Computed values

We ran r2SCAN+rVV10 on the etch step (*O)Si(CH3)3 + HF(g) → *OH + SiF(CH3)3(g) (HF breaking the last Si-O back bond) on SiO₂(101) surface in the α-cristobalite phase with a silanol number of 4.9 OH/nm² (single silanols) (1.63 nm² cell) and found that its slab HOMO energy vs. vacuum after reaction, with any gas-phase product removed is -8.31 eV, its position of the slab's lowest empty electronic level after the step and loss of any gaseous product (vacuum level set to zero) is -1.60 eV and its shift in the out-of-plane dipole per cell relative to the pre-step surface (positive toward vacuum, after reaction and loss of any volatile product) is -0.22 e Å.
When the reaction Si2H6(g) + Cl* → SiH3* + SiH3Cl(g) (exchange with a surface group; the two bonds swap partners) at a surface Si atom on Si(111) with chlorine termination (1.15 nm² cell) is calculated with r2SCAN+rVV10 (remark: its k-points omit Γ, so the gap may be too wide), the pre-reaction HOMO level of the slab relative to E_vac is -6.01 eV, the E_LUMO of the slab vs. vacuum (before the step) is -4.82 eV, the slab HOMO energy vs. vacuum after reaction (any gas-phase product removed) is -5.84 eV and the slab ε_LUMO referenced to the vacuum level (after the step, any evolved gas removed) is -4.64 eV.